GeMnO6Te (P42nm, No. 102) by r²SCAN => total magnetic moment per atom 0.00 Bohr magnetons per atom
beta-BLuO3 by r2SCAN, of the electrons alone, at long wavelengths => index of refraction (n) 1.809, linear birefringence 0.082
LiBS2O8 (P-4) by r²SCAN => total magnetic moment per atom 0.00 Bohr magnetons per atom
Ce4Ni15Al5 (Amm2) by r²SCAN => ρ_calc 7.61 g/cm3, signed distance to the hull of all other phases (positive above) 25 meV atom⁻¹, cohesive energy Ec 4.78 eV atom⁻¹, DOS at the Fermi level 0.88 per eV per atom
NaP3Ru3 (I4/mmm, No. 139) by r2SCAN+rVV10 => ρ_calc 6.24 g/cm3, signed distance to the hull of all other phases (positive above) 41 meV atom⁻¹, cohesive energy Ec 5.18 eV atom⁻¹, DOS at the Fermi level 0.42 per eV per atom
La2Mn7O10 (I-4m2, No. 119) by r2SCAN+U => calculated E_gap 0.99 eV
N6Ra (C2/c, No. 15) by r²SCAN => cell volume per atom 18.4 Å³/atom
I5MnTi (Ama2, No. 40) by r2SCAN+U => cell volume per atom 46.1 Å³/atom
B-type O3Y2 by DD-RSH-CAM with spin-orbit coupling => calculated E_gap 6.92 eV [experiment: O3Y2 (Ia-3): band gap = 5.6 eV (approximate value)]
BeCuInS3 (Cc, No. 9) by r²SCAN => cell volume per atom 18.6 Å³/atom
L21 CoRh2Sn by GGA-PBE => E_f -0.15 eV atom⁻¹
CoO7S2 (C2, No. 5) by r2SCAN+U => largest atom-resolved magnetic moment 2.66 μ_B, magnetic polarization J 0.00 T, energy by which FM order is favored over the best competing order -3 meV per magnetic atom
As3Be3La (P63/mmc, No. 194) by r2SCAN+rVV10 => cell volume per atom 18.7 Å³/atom
Br6Cs2Pd (Fm-3m, No. 225) by GGA-PBE => total magnetic moment per atom 0.00 Bohr magnetons per atom
Ba3Br2O5Tl2 (I4/mmm, No. 139) by r²SCAN => cell volume per atom 21.1 Å³/atom
MgSrZn (Pnma, No. 62) by GGA-PBE => shear modulus G 12 GPa, Young modulus 32 GPa